Simulation summary

Within rev-vdW-DF2 with spin-orbit coupling, a bilayer of HfSSe (Se-Hf-S from the bottom) on HfSSe (S-Hf-Se from the bottom) in AbC BcA stacking (sites lettered from the bottom, anions in capitals) (remark: not checked against measurements) is found to have a VBM at Γ relative to the vacuum level above of -5.724 eV, a contribution of layer 1 from the bottom to the valence band maximum of 50 %, a contribution of layer 2 from the bottom to the valence band maximum of 50 %, a conduction band minimum at M relative to the top vacuum level of -5.263 eV, a CBM weight on layer 1 from the bottom of 50 % and a CBM weight on layer 2 from the bottom of 50 %.
Within r2SCAN+rVV10, P-InS/ZrSe2 with GaSe-type InS above ZrSe2, AbC AbbA stacking (site order bottom to top, uppercase = anion, coherently strained layers) (remark: not checked against measurements) is found to have a VBM at Γ relative to the vacuum level above of -6.090 eV, a contribution of layer 1 from the bottom to the valence band maximum of 100 %, a contribution of layer 2 from the bottom to the valence band maximum of 0.00 %, a conduction band minimum at M relative to the top vacuum level of -5.158 eV, a CBM weight on layer 1 from the bottom of 99 % and a CBM weight on layer 2 from the bottom of 1 %.
a bilayer of GaSe-type GaInS2 (S-In-Ga-S from the bottom) on PtSe2 in AbC AccA stacking (site order bottom to top, uppercase = anion, coherently strained layers) was studied in HSE06 on r2SCAN+rVV10 geometries (remark: not checked against measurements), where its VBM at Γ relative to the vacuum level above equals -5.621 eV, its contribution of layer 1 from the bottom to the valence band maximum equals 100 %, its contribution of layer 2 from the bottom to the valence band maximum equals 0.00 %, its E_C(Γ) − E_vac,top equals -3.686 eV, its CBM weight on layer 1 from the bottom equals 3 % and its CBM weight on layer 2 from the bottom equals 97 %.
Within optB86b-vdW, a parallel bilayer of CdI2-type CaCl2 in AbC AbC stacking (bottom-up stacking notation, uppercase anions) (remark: not checked against measurements) is found to have a vacuum-aligned VBM (upper-side vacuum) of -8.147 eV and a conduction band edge with respect to the vacuum level above the slab of -2.662 eV.
Within HSE06 on r2SCAN+rVV10 geometries, a bilayer of ZrSSe (S-Zr-Se from the bottom) on HfSe2 in AbC BaC stacking (sites lettered from the bottom, anions in capitals, strained to a common lattice) (remark: not checked against measurements) is found to have a VBM at Γ relative to the vacuum level above of -6.167 eV, a contribution of layer 1 from the bottom to the valence band maximum of 99 %, a contribution of layer 2 from the bottom to the valence band maximum of 1 %, a conduction band minimum at M relative to the top vacuum level of -5.016 eV, a CBM weight on layer 1 from the bottom of 0.00 % and a CBM weight on layer 2 from the bottom of 100 %.
a stack of two MoSSe monolayers with opposing dipoles (S-Mo-Se/Se-Mo-S) in the AbA BcB arrangement (under a normal load of 4 GPa, stacking sequence read from the bottom, uppercase = anion) was studied in rev-vdW-DF2 (remark: not checked against measurements), where its vacuum-aligned VBM (upper-side vacuum) equals -5.906 eV and its conduction band edge with respect to the vacuum level above the slab equals -4.832 eV.
a bilayer of GaSe-type Ga2SeTe (Te-Ga-Ga-Se from the bottom) on GaSe-type Ga2SeTe (Se-Ga-Ga-Te from the bottom) in AbbA CbbC stacking (sites lettered from the bottom, anions in capitals) was studied in rev-vdW-DF2 (remark: not checked against measurements), where its vacuum-aligned VBM (upper-side vacuum) equals -5.583 eV and its conduction band edge with respect to the vacuum level above the slab equals -4.627 eV.
an antiparallel bilayer of CdI2-type CaBr2 in AbC AcB stacking (sites lettered from the bottom, anions in capitals) was studied in rev-vdW-DF2 (remark: not checked against measurements), where its vacuum-aligned VBM (upper-side vacuum) equals -7.586 eV and its conduction band edge with respect to the vacuum level above the slab equals -2.909 eV.